1. Mg₄ZrAg₅ (#123), (1 0 1) facet, 12.4 Å film: r2SCAN+SOC (remark: doubtful) D(E) averaged from about 0.2 eV below to about 0.2 eV above EF 0.445 states/eV per atom
2. MgLaAgSi₂ (#119), Si_Mg× defect, 25-atom cell: hybrid DFT (HSE06) D(E) averaged from about 0.4 eV below to about 0.4 eV above EF 0.344 states/eV per atom
3. Mg4La2PtPd (Amm2), (010) surface, 8.5 Å film: hybrid DFT (HSE06) theoretical bandgap energy 0.00 eV
4. Mg₃Pb₄S₇ (#166), V_S× defect (site 2 of 4), 42-atom cell, from the pure elements: DFT-PBEsol defect formation enthalpy ΔHf 1.71 eV